Computed values

CaN6 in P2_1/m was studied in HSEsol+SOC, where its computed E_g equals 4.7 eV.
Within vdW-DF, Ta2Se in P4/nmm (+2% biaxial strain in the (001) plane) is found to have an electronic density of states near the Fermi level (within about 0.2 eV) of 0.636 states/eV per atom, a strain-induced change in total energy of 13.27 meV/atom and a ⟨σ_∥⟩ (tension positive) of 5.214 GPa.
Within PET-MAD-S 1.6 (machine-learned potential), In3GaP3As in Cm (-2.4% biaxial strain in the (001) plane) is found to have a V/N of 24 Å³/atom.
C5N4 in R3c (at 1 GPa) was studied in r2SCAN+D4, where its V/N equals 13 Å³/atom.
Within DFT-PBEsol, Ga2AlP2As in Cm (remark: without LO-TO splitting) is found to have a highest phonon wavenumber at q = 0 (without LO–TO splitting) of 431 1/cm.
Within DFT-r2SCAN, HgAlGaSe2 in C2/m is found to have a computed E_g of 1.8 eV.
IrSc2 in I4/mmm was studied in DFT-PBEsol, where its bulk modulus K equals 89 GPa.
MgBaSi in P4/nmm was studied in AM05, where its electronic density of states near the Fermi level (within about 0.2 eV) equals 0.113 states/eV per atom.